DFT results

We ran r²SCAN on a SnTa(001) slab [P2_13] (13.5 Å film) and found that its mean density of states in a window of roughly ±0.2 eV centred on EF is 0.444 states/eV per atom. When an InBa2O4(001) slab [I4/mmm] (6.6 Å film) is calculated with PBEsol, the mean density of states in a window of roughly ±0.2 eV centred on EF is 1.391 states/eV per atom. When an ordered Fe2Ga0.5Al2.5(110) slab [P4/mmm] (4.1 Å film) is calculated with PBEsol, the mean density of states in a window of roughly ±0.2 eV centred on EF is 0.685 states/eV per atom, the spin polarization near the Fermi level is -44.87 % and the largest atomic spin magnetic moment is 2.186 Bohr magnetons. We ran rMS-RPBEl on an Ir5V(100) slab [Cmmm] (7.6 Å film) and found that its mean density of states in a window of roughly ±0.2 eV centred on EF is 1.114 states/eV per atom. We ran PBEsol on a NiRhSi4(11-20) slab [R-3m] (7.8 Å film) and found that its mean density of states in a window of roughly ±0.2 eV centred on EF is 0.390 states/eV per atom. We ran r²SCAN on a Sc3GeN(100) slab [P4/mbm] (9.1 Å film) and found that its mean density of states in a window of roughly ±0.2 eV centred on EF is 0.886 states/eV per atom. When the (10-10) surface of LuIrSn [P-62m] (12.9 Å film) is calculated with BEEF-vdW (remark: doubtful), the mean density of states in a window of roughly ±0.2 eV centred on EF is 0.635 states/eV per atom. We ran r2SCAN+SOC on a ZnPd6La2(10-11) slab [P-3m1] (7.6 Å film) and found that its mean density of states in a window of roughly ±0.2 eV centred on EF is 0.293 states/eV per atom. We ran HISS+SOC on a SnNbTa(100) slab [I4mm] (5.3 Å film) and found that its mean density of states in a window of roughly ±0.2 eV centred on EF is 0.646 states/eV per atom. We ran r2SCAN-L on Mo2Pd3 [I4/mmm] and found that its mean density of states in a window of roughly ±0.2 eV centred on EF is 0.900 states/eV per atom. When a Cu2AgPt(110) slab [P4/mmm] (7.9 Å film) is calculated with PBEsol (remark: doubtful), the mean density of states in a window of roughly ±0.2 eV centred on EF is 0.469 states/eV per atom. We ran PBEsol on a MoW8(110) slab [I4/mmm] (20.0 Å film) and found that its mean density of states in a window of roughly ±0.2 eV centred on EF is 0.581 states/eV per atom.